Simulation summary

* cotunnite HfO2: DD-r²SCANH with spin-orbit coupling energy by which the lowest direct gap exceeds the band gap with the DD-r2SCANH functional 0.00 eV
* orthorhombic lanthanum bismuth tantalum oxide (LaBi2TaO7) in Imma, #74: DD-r²SCANH with spin-orbit coupling energy by which the lowest direct gap exceeds the band gap with the DD-r2SCANH functional 0.13 eV
* orthorhombic MgSiN2 in Pna21: DD-r²SCANH energy by which the lowest direct gap exceeds the band gap with the DD-r2SCANH functional 0.45 eV
* trigonal cesium oxide (Cs2O) in P-3m1, #164: DD-r²SCANH with spin-orbit coupling energy by which the lowest direct gap exceeds the band gap with the DD-r2SCANH functional 0.63 eV